Computed values

When initially bare wurtzite ZnO(10-10), after replacing 0.7 O per nm² by 2 Br each (1.34 nm² cell) is calculated with HSE06//r2SCAN+rVV10, the vacuum level shift relative to the unmodified surface, referenced to the electrostatic potential deep in the slab is 0.30 eV.

We ran RPBE on the S_W defect in wolfram in Im-3m (remark: the same calculation in PBEsol missed its lab check) and found that its relaxation volume is -0.9 Å3, its lowest (most negative or least positive) strain derivative of the formation energy among defect orientations, (110) biaxial tension is 18 meV/%, its biaxial strain coefficient of the defect formation energy ((110) plane, tensile positive), highest value over all orientations is 24 meV/%, its strain sensitivity of the defect formation energy under [100] uniaxial tensile stress, signed minimum over orientations is 5 meV/% and its highest slope of formation energy vs. tensile strain among defect orientations, uniaxial stress along [100] is 13 meV/%.